First-principles data

Within harmonic transition-state theory on r2SCAN+rVV10//rev-vdW-DF2, the reaction Ti(CH3)(NH2)Cp2* → Ti(NH2)Cp2* + CH3* on N/Ti-terminated TiN(100) (remark: the same calculation in rev-vdW-DF2 missed its lab check on barriers; only an estimate, as no saddle converged) is found to have a log10 of the forward rate constant in s⁻¹ (200 °C) of 9.9, a log10 of the forward rate constant in s⁻¹ (300 °C) of 10.5, a log10 of the forward rate constant in s⁻¹ (400 °C) of 10.8 and a log10 of the backward rate constant in s⁻¹ (300 °C, per site at unit coverages) of 2.1.

Ta(CH$_3$)$_2$(NH)Cl$_2$* → Ta(CH$_3$)(NH)Cl$_2$* + CH$_3$* on TaN(10-11) (ε phase, N-term.) was studied in harmonic transition-state theory on r2SCAN+rVV10//rev-vdW-DF2 (remark: the same calculation in rev-vdW-DF2 missed its lab check on barriers), where its log10 of the forward rate constant in s⁻¹ (200 °C) equals 5.5, its log10 of the forward rate constant in s⁻¹ (300 °C) equals 6.9 and its log10 of the forward rate constant in s⁻¹ (400 °C) equals 7.9.

Within harmonic transition-state theory on optB88-vdW//rev-vdW-DF2, *Al(CH$_3$)$_2$Cl$_2$ + *TiCl$_3$ → *Ti(CH$_3$)Cl$_3$ + *Al(CH$_3$)Cl$_2$ on Al-terminated Al$_3$Ti(110) (remark: the same calculation in rev-vdW-DF2 missed its lab check on barriers; the barrier may be too low, as DFT didn't follow the whole path; only an estimate, as no saddle converged) is found to have a log10 of the forward rate constant in s⁻¹ (200 °C, per site at unit coverages) of 4.3, a log10 of the forward rate constant in s⁻¹ (300 °C, per site at unit coverages) of 5.5, a log10 of the forward rate constant in s⁻¹ (400 °C, per site at unit coverages) of 6.4 and a log10 of the backward rate constant in s⁻¹ (300 °C, per site at unit coverages) of 2.2.

Within harmonic transition-state theory on rev-vdW-DF2, the reaction SiH3CH3* → CH3* + SiH3* on Ni/Si-terminated NiSi(111) precovered with 1.9 Me-amd per nm² (1.54 nm² cell, Me-amd: N,N'-dimethylacetamidinate) (remark: this method missed its lab check on clean surfaces' barriers; the barrier may be too high, as the path starts above the reactants' lowest state; the layer rearranges into a higher form than its reference, and a lower one may exist; the search may have missed a lower arrangement of the layer; only an estimate, as no saddle converged) is found to have a log10 of the forward rate constant in s⁻¹ (200 °C) of -6.6, a log10 of the forward rate constant in s⁻¹ (300 °C) of -3.5, a log10 of the forward rate constant in s⁻¹ (400 °C) of -1.3 and a log10 of the reaction probability per collision from the gas (300 °C, if the layer doesn't block it) of -15.5.

the reaction AlH3(N(CH3)3)* → AlH3* + N(CH3)3* on Ir(111) precovered with 2.5 Me-amd per nm² (1.61 nm² cell, Me-amd: N,N'-dimethylacetamidinate) was studied in harmonic transition-state theory on rev-vdW-DF2 (remark: this method missed its lab check on clean surfaces' barriers; it may split as it lands; the barrier may be too high, as the path starts above the reactants' lowest state; may be too fast, as any rise to the separated fragments isn't counted), where its log10 of the forward rate constant in s⁻¹ (200 °C) equals -1.7, its log10 of the forward rate constant in s⁻¹ (300 °C) equals 0.9 and its log10 of the forward rate constant in s⁻¹ (400 °C) equals 2.8.

the reaction of adsorbed CH$_3$CH$_2$OH with adsorbed I to give adsorbed CH$_3$CH$_2$O and adsorbed HI on Mo(110) pre-covered with 5.3 I atoms per nm² (simulation cell of 1.12 nm² in the surface plane) was studied in harmonic transition-state theory on optB88-vdW//rev-vdW-DF2 (remark: the same calculation in rev-vdW-DF2 missed its lab check on clean surfaces' barriers; the layer rearranges into a higher form than its reference, and a lower one may exist), where its log10 of the forward rate constant in s⁻¹ (200 °C, per site at unit coverages) equals -1.6, its log10 of the forward rate constant in s⁻¹ (300 °C, per site at unit coverages) equals 0.8, its log10 of the forward rate constant in s⁻¹ (400 °C, per site at unit coverages) equals 2.6 and its log10 of the backward rate constant in s⁻¹ (300 °C, per site at unit coverages) equals 7.1.

the reaction Ru(CH3)Cp(CO)2* → Ru(CH2)Cp(CO)2* + H* on Ru(0001) precovered with 1.9 (Cp) per nm² (simulation cell of 1.59 nm² in the surface plane) was studied in harmonic transition-state theory on r2SCAN+rVV10//rev-vdW-DF2 (remark: the same calculation in rev-vdW-DF2 missed its lab check on clean surfaces' barriers; may be too fast, as any rise to the separated fragments isn't counted), where its log10 of the forward rate constant in s⁻¹ (200 °C) equals 8.3, its log10 of the forward rate constant in s⁻¹ (300 °C) equals 9.1, its log10 of the forward rate constant in s⁻¹ (400 °C) equals 9.6 and its log10 of the reaction probability per collision from the gas (300 °C, if the layer doesn't block it) equals 0.0.

Within harmonic transition-state theory on optB88-vdW//rev-vdW-DF2, the elementary step chd* → cyclo[CH$_2$CHCHCHCHCH]* + H* on Rh(111) with coadsorbed PF$_3$ at 3.0 per nm² (1.01 nm² cell, chd: 1,3-cyclohexadiene) (remark: the same calculation in rev-vdW-DF2 missed its lab check on clean surfaces' barriers; the saddle is mainly another motion than the bond's breaking; may be too fast, as any rise to the separated fragments isn't counted) is found to have a log10 of the forward rate constant in s⁻¹ (200 °C) of 9.3, a log10 of the forward rate constant in s⁻¹ (300 °C) of 10.0 and a log10 of the forward rate constant in s⁻¹ (400 °C) of 10.5.

the reaction Si3H8* → SiH3SiH2* + SiH3* on Ni-terminated δ-Ni2Si(100) (axes b < a < c) precovered with 5.7 CO per nm² (simulation cell of 1.05 nm² in the surface plane) was studied in harmonic transition-state theory on r2SCAN+rVV10//rev-vdW-DF2 (remark: the same calculation in rev-vdW-DF2 missed its lab check on clean surfaces' barriers; the layer rearranges into a higher form than its reference, and a lower one may exist; it may split as it lands; the barrier may be too high, as the path starts above the reactants' lowest state), where its log10 of the forward rate constant in s⁻¹ (200 °C) equals 1.7, its log10 of the forward rate constant in s⁻¹ (300 °C) equals 3.4 and its log10 of the forward rate constant in s⁻¹ (400 °C) equals 4.6.

the cyclo[CH(SiH)CHCHCHCH](a) → Cp(a) + SiH(a) step on a CoSi$_2$(110) slab with mixed Co–Si termination was studied in harmonic transition-state theory on rev-vdW-DF2 (remark: this method missed its lab check on barriers), where its log10 of the forward rate constant in s⁻¹ (200 °C) equals 7.8, its log10 of the forward rate constant in s⁻¹ (300 °C) equals 8.9, its log10 of the forward rate constant in s⁻¹ (400 °C) equals 9.7 and its log10 of the backward rate constant in s⁻¹ (300 °C, per site at unit coverages) equals 4.8.

Within harmonic transition-state theory on r2SCAN+rVV10//rev-vdW-DF2, the reaction TiBr4* → TiBr3* + Br* on Si-terminated C54-TiSi2(111) precovered with 17.6 H per nm² (1.36 nm² cell) (remark: the same calculation in rev-vdW-DF2 missed its lab check on clean surfaces' barriers; the surface itself rearranges; an adsorbed state may be short-lived; the layer has a lower arrangement that the search missed; the search may have missed a lower arrangement of the layer; may include a further rebuilding of the surface; may be too fast, as any rise to the separated fragments isn't counted) is found to have a log10 of the forward rate constant in s⁻¹ (200 °C) of 4.8, a log10 of the forward rate constant in s⁻¹ (300 °C) of 6.2 and a log10 of the forward rate constant in s⁻¹ (400 °C) of 7.1.

Within harmonic transition-state theory on RPBE//rev-vdW-DF2, the reaction HfCpCl3* + H* → HfCpCl2* + HCl* on Hf/N-terminated HfN(100) (remark: freeing the products takes more than this barrier; only an estimate, as no saddle converged; a reactant or product has no intact minimum) is found to have a log10 of the forward rate constant in s⁻¹ (200 °C, per site at unit coverages) of -16.4, a log10 of the forward rate constant in s⁻¹ (300 °C, per site at unit coverages) of -11.1 and a log10 of the forward rate constant in s⁻¹ (400 °C, per site at unit coverages) of -7.4.

Within harmonic transition-state theory on rev-vdW-DF2, the reaction C2H2* → 2 CH* on Si-terminated HfSi(210) (axes b < c < a) (remark: this method missed its lab check on barriers) is found to have a log10 of the forward rate constant in s⁻¹ (200 °C) of 0.7, a log10 of the forward rate constant in s⁻¹ (300 °C) of 2.9, a log10 of the forward rate constant in s⁻¹ (400 °C) of 4.5, a log10 of the backward rate constant in s⁻¹ (300 °C, per site at unit coverages) of 2.0 and a log10 of the reaction probability per collision from the gas (300 °C) of 0.0.

the surface reaction Al(CH$_3$)$_2$Cl(ads) → Al(CH$_3$)$_2$(ads) + Cl(ads) on Al/Ni-terminated NiAl(110) with 22.4 Ni adatoms per nm² (simulation cell of 0.94 nm² in the surface plane) was studied in harmonic transition-state theory on optB88-vdW//rev-vdW-DF2 (remark: the same calculation in rev-vdW-DF2 missed its lab check on clean surfaces' barriers; the surface itself rearranges; the program warned about an electronic state; the layer rearranges into a higher form than its reference, and a lower one may exist), where its log10 of the forward rate constant in s⁻¹ (200 °C) equals 7.8, its log10 of the forward rate constant in s⁻¹ (300 °C) equals 8.7 and its log10 of the forward rate constant in s⁻¹ (400 °C) equals 9.4.

Si$_2$H$_6$* dissociation to SiH$_3$SiH$_2$* + H* on the Co/Si termination of CoSi(100), EtCp-precovered at 1.9 nm⁻² (simulation cell of 1.56 nm² in the surface plane) was studied in harmonic transition-state theory on RPBE//rev-vdW-DF2 (remark: it may split as it lands), where its log10 of the forward rate constant in s⁻¹ (200 °C) equals 9.6, its log10 of the forward rate constant in s⁻¹ (300 °C) equals 10.3 and its log10 of the forward rate constant in s⁻¹ (400 °C) equals 10.7.

Within harmonic transition-state theory on RPBE//rev-vdW-DF2, the surface reaction AlCl(ads) + H(ads) → Al(ads) + HCl(ads) on Al-terminated Ni$_2$Al$_3$(10-11) (remark: probably too high; only an estimate, as no saddle converged) is found to have a log10 of the forward rate constant in s⁻¹ (200 °C, per site at unit coverages) of -10.1, a log10 of the forward rate constant in s⁻¹ (300 °C, per site at unit coverages) of -5.8, a log10 of the forward rate constant in s⁻¹ (400 °C, per site at unit coverages) of -2.8 and a log10 of the backward rate constant in s⁻¹ (300 °C, per site at unit coverages) of 11.1.